Computed values

HSE06 gives an In vacancy (V_In) in cubic indium(III) phosphide (F-43m) (charge 0, spin 1/2, about Cs symmetry, nucleus: P with 4 In at 2.54 to 2.60 Å, 2.6 Å from the atom with the most spin, mean of 2 alike) (remark: a lower, rearranged state exists; the state is in doubt; the isotropic part lacks core polarization) a weakest principal phosphorus-31 hyperfine coupling of 154 MHz, an intermediate-magnitude principal value of the ³¹P hyperfine tensor of 157 MHz and a ³¹P principal hyperfine coupling constant (largest in magnitude) of 205 MHz.
HSE06 predicts that the H interstitial (H_i) in zinc-blende gallium(III) phosphide (F-43m) (charge 0, spin 1/2, about C3v symmetry, nucleus: P with 1 H at 1.50 Å and 4 Ga at 2.38 to 2.63 Å, 2.63 Å from the atom with the most spin) (remark: this charge is never the stable one; the isotropic part lacks core polarization) has a weakest principal phosphorus-31 hyperfine coupling of 103 MHz, an intermediate-magnitude principal value of the ³¹P hyperfine tensor of 152 MHz and a ³¹P principal hyperfine coupling constant (largest in magnitude) of 152 MHz.